First-principles data

Q: What does r2SCAN+rVV10 give for a free-standing (001) slab of monoclinic (P21/c) HfO2 with 6 cation layers (2×1 cell, bare, La–F codoped (1 La for Hf, 1 F for O) per 53 Å² cell, dopants in the outermost cation layer) (remark: not checked against measurements)?
A: The ⟨ECoN⟩ of La is 4.0, the mean La bond distance is 2.324 Å, the mean La Bader charge is 2.18 e, the mean cation coordination number of F is 2, the mean F bond distance is 2.380 Å and the mean F Bader charge is -0.79 e.

Q: What does r2SCAN+rVV10 give for a substrate-free Hf0.5Zr0.5O2 film with a thickness of 6 cation layers, cut parallel to the (111) plane of the polar Pca21 crystal (polar axis c, Hf and Zr in alternate planes, with 1 × (OH⁻ added on the positive face and H⁺ added on the negative face), doped with 2 La for Hf and 1 O vacancy per 45 Å² cell, dopants in the outermost cation layer at the polarization's negative face) (remark: not checked against measurements)?
A: The ⟨ECoN⟩ of La is 6.35, the mean La bond distance is 2.423 Å, the mean La Bader charge is 2.15 e, the closest La···La contact distance is 3.60 Å, the shortest La–V_O distance is 3.46 Å and the average bond vector change in regions remote from the dopants is 0.01 Å.